Calculated properties

Within HSE06+D3(BJ), CO$_2$ in R-3c (at p = 1 GPa) is found to have a calculated E$_g$ of 8.54 eV.
Within rVV10, HfSSe in P3m1 (-2.4% (0001) biaxial strain) is found to have a calculated E$_g$ of 0.00 eV.
AgAl$_4$Ir$_2$Ni in Cmmm was studied in vdW-DF2, where its calculated E$_g$ equals 0.00 eV.
Hf$_2$Mg$_3$Pd$_6$Zr in Immm was studied in HSE, where its calculated E$_g$ equals 0.00 eV.
Within GGA-PBEsol, PbGeSTe in Cm is found to have a calculated E$_g$ of 0.38 eV.
Hf$_3$S$_4$Te$_2$ in C2/m (+2% (100) biaxial strain) was studied in HSE06+D3(BJ), where its calculated E$_g$ equals 0.00 eV.
Within LDA, Ag$_3$O$_4$P in P-3m1 (uniaxially strained by -0.5% along [11-20]) is found to have a calculated E$_g$ of 0.19 eV.
Au$_2$CdS$_3$SeSn in Cm (fixed Ag$_2$CdSnS$_3$Se cell) was studied in HSE, where its calculated E$_g$ equals 0.95 eV.